Simulation summary

Within r2SCAN meta-GGA, Co2 Mn1 Ni1 [I4̄m2, #119] (remark: doubtful) is found to have an energy of formation of -0.04 eV/atom.
Li2 Na1 Rh3 S6 [R3̄, #148] was studied in DFT (PBEsol), where its energy of formation equals -0.85 eV/atom.
Ag3 F6 Rb1 [Cmmm, #65] was studied in SOGGA, where its energy of formation equals -1.39 eV/atom.
Ag2 Au9 Ni1 [C2/m, #12] was studied in optB86b-vdW (remark: doubtful: it includes the strain energy of another functional's geometry), where its energy of formation equals 0.00 eV/atom.
Within optPBE-vdW, Al2 Co2 Ir1 Mn2 Pd1 [Imma, #74] (remark: doubtful: it includes the strain energy of another functional's geometry) is found to have an energy of formation of -0.40 eV/atom.
Within DFT-LDA, Bi1 Cs2 I6 In1 [R3̄, #148] (remark: doubtful: it includes the strain energy of another functional's geometry) is found to have an energy of formation of -1.18 eV/atom.
Ag1 Cu7 [Fm3̄m, #225] was studied in N12, where its energy of formation equals 0.05 eV/atom.
Within r2SCAN meta-GGA, Au1 Pd3 Sn6 [R3̄m, #166] is found to have an energy of formation of -0.34 eV/atom.